Simulation summary

Within HSE06 ΔSCF, a Si atom (bonded to 3 O at 1.62 to 1.71 Å and 1 Hf at 2.99 Å; 1.3 Å from the defect's centre; 0.4 Å into the amorphous SiO2 from the interface) at an O vacancy (charge 0; 0.3 Å into the orthorhombic Hf0.5Zr0.5O2 from the interface) in a stack of orthorhombic Hf0.5Zr0.5O2(100) film on an amorphous SiO2 substrate (remark: atoms' shifts narrowly missed their lab check; one small model of the interface; the alloy is an ordered stand-in; the frozen core made Si's shifts 12% too large in test molecules) is found to have a change in the same atom's Si 2p binding energy on introducing the defect of -1.23 eV.
Within RPBE//rev-vdW-DF2, the reaction CH3C(C)C(C)CH3* + O* → CH3C(C)C(C)CH2* + OH* on Ru(0001) is found to have an activation energy relative to the separately adsorbed reactants of 1.57 eV.
Within PBEsol on r²SCAN+rVV10 geometries, a freestanding HfO2 membrane with (111) faces and 5 cation layers, derived from the monoclinic P21/c polymorph (with 1 NH3 taken up on each face per 49 Å² cell) (remark: not checked against measurements; sensitive to the arrangement of H) is found to have an abs. face-to-face vacuum-level offset of 0.00 eV.
tetragonal P42/nmc HfO2 with Y substituting 6.25% of the cation sites and charge-compensating vacancies on 1.56% of the O sites (clamped to the polar phase's (001) plane at +2% biaxial strain, in its own lowest orientation, one quasi-random Hf30Y2O63 cell) was studied in r2SCAN meta-GGA (remark: not checked against measurements; the tetragonal cell is distorted, and is tetragonal only on average), where its shortest pseudocubic lattice parameter equals 5.092 Å, its intermediate pseudo-cubic cell parameter equals 5.147 Å and its largest pseudocubic lattice parameter equals 5.366 Å.
Within r²SCAN ΔSCF on r²SCAN+rVV10 geometries, an N atom (in C6H16HfN2; bonded to 2 C and Hf; accepting an H bond from O; one of 2 alike) of the adsorbed product of the step O-H* + O-Hf(NEtMe)3* → (O)2Hf(NEtMe)2* + HNEtMe (earlier: Hf(NEtMe)4 binds at O-H and loses NEtMe as HNEtMe) on hydroxylated α-Al2O3(0001) (15.3 bridging OH/nm²) (coverage 0.73 per nm²) (remark: not checked against measurements; the product may have lower forms) is found to have a change in N 1s binding energy from its value for N bonded to 2 C and one Hf in tetrakis(ethylmethylamido)hafnium(IV) vapour of -1.26 eV, a ΔBE_initial-state(N 1s) vs. N bonded to 2 C and Hf in Hf(NEtMe)4(g) of -0.67 eV and a screening contribution to the N 1s binding energy shift with respect to N bound to 2 C and Hf in gaseous TEMAH of -0.59 eV.
Within PBE0-D3(BJ)/SMD//B3LYP-D4, the aqueous cleavage of the Si-N bond of Si(NHSiH3)2(OH)-NHSiH3 (a cluster model of silicon nitride) by NH2OH (by its O) (3 further explicit waters, etchant at 1 mol/L, associative path) (remark: this method missed its lab check; the change with temperature is unreliable; ωB97M-V's Si-N barriers are far below those from measured etch rates) is found to have a log10 of the pseudo-first-order Eyring rate constant per bond in s⁻¹ at 80 °C and 1 mol/L etchant of 2.6.
Within r2SCAN meta-GGA, titanium mononitride (Fm-3m, #225) (under a constant hydrostatic pressure of 8 GPa, in tension along [111], other stresses relaxed, stress and strain counted from the hydrostatic state) is found to have a ΔH at tensile strain ε = 1% of 1.4 meV atom⁻¹, a ΔH at tensile strain ε = 2.5% of 8.6 meV atom⁻¹, a ΔH at tensile strain ε = 5% of 33.4 meV atom⁻¹, a ΔH at tensile strain ε = 7.5% of 73.5 meV atom⁻¹, a ΔH at tensile strain ε = 10% of 128.3 meV atom⁻¹ and a ΔH at tensile strain ε = 12.5% of 196.8 meV atom⁻¹.
F out-diffusion at Si-terminated CoSi2(111) (the most weakly bound atom of an adsorbed layer of 4.0 F atoms/nm² (2 per cell), with the others left on the surface, from its most stable site 2.58 to 5.16 Å deep to that up to 2.58 Å deep) was studied in BEEF-vdW on rescaled rev-vdW-DF2 geometries (remark: not checked against measurements; the thin clean slab is slightly more stable with its upper planes slid; a whole plane shifted sideways, so it may depend on the slab's size; the saddle leads to a state with a displaced host atom), where its zero-point-exclusive overall barrier height equals 0.31 eV.
the in-layer Co interstitial defect in free-standing ML 1T-SnS2 was studied in HSE06 hybrid DFT (remark: a further charge may be stable), where its maximum stable defect charge q_max equals 2 e and its lower limit of the stable charge-state range equals 0.00 e.
The I2 stacking fault on (0001) in Os (P63/mmc) (under 3% tensile strain along the plane's normal, counting the work against that constant stress) was studied in PBEsol on r²SCAN geometries (remark: not checked against measurements), where its planar fault energy equals 583 mJ/m².
Within r²SCAN+rVV10, polar o-HfO2 with 6.25% of the cations replaced by Nd and 1.56% of the O sites left vacant as compensation (stress-free, one quasi-random Hf30Nd2O63 cell, uniform polarization reversal with the polar and spacer layers swapping roles) (remark: this method missed its lab check; another path to the same state is lower; real films switch at far lower fields) is found to have an intrinsic coercive field from max. dE/dP along the path, forward switching of 15.7 MV/cm and an intrinsic coercive field from the maximum slope of the switching path, backward of 12.5 MV/cm.
a free-standing (011) film of 8 cation layers cut from polar orthorhombic (Pca21) ZrO2 (polar axis c, 1×2 cell, with 3 × (OH⁻ added on the positive face and H⁺ added on the negative face) per 76 Å² cell) was studied in r²SCAN on r²SCAN+rVV10 geometries (remark: not checked against measurements; it may have no barrier to the lower form; sensitive to the arrangement of H; only metastable), where its vacuum level step across the film (positive-polarization side minus negative-polarization side) equals -0.03 eV.